First-principles data

Compound	Symmetry	Case	Functional	Remark	IP [eV]
Bi2SeO6	Ccce	(110) surface, 5.3 Å film	r²SCAN	-	6.58
Si3Ge2Sn	I-4m2	(100) surface, 6.0 Å film, hydrogen-capped	HISS	-	4.99
GeBi2Se4	No. 160	2D sheet, 1 ML	HSE	doubtful	5.12
BiInO3	No. 33	(010) slab, 5.6 Å thick	HSEsol	-	6.06
CsAuTe	No. 51	(001) slab, 7.3 Å thick	GGA-PBEsol	-	3.51
ordered W0.5Mo0.5S1.5Se0.5	No. 8	2D sheet, number of layers: 2	EV93	doubtful	5.33
NaCuBrI	No. 156	(11-20) slab, 10.8 Å thick	HSE	-	5.58
ordered MgGe0.5Si0.5N2	No. 31	(110) slab, 8.4 Å thick	rev-vdW-DF2	-	4.76
PdTl2F6	No. 164	(10-10) slab, 10.2 Å thick	r²SCAN	-	7.03
Ba2Cu2Cd2S5	No. 12	(100) slab, 19.9 Å thick	BEEF-vdW	-	3.96
ZnBi2O4	No. 12	(010) slab, 6.8 Å thick	HSE12s+SOC	-	6.38
CsAlSe2	C2/c	(001) surface, 22.2 Å film	r²SCAN	-	5.36
In2S3	Imm2	(110) surface, 11.2 Å film	HSE	-	7.24
Rb2PBr5	I4mm	(100) surface, 19.3 Å film	HSE	-	6.20
KGeTe3	No. 2	(001) slab, 6.5 Å thick	DFT-LDA	-	3.93
CsK2Br3	No. 71	(010) slab, 6.9 Å thick	HISS	-	7.01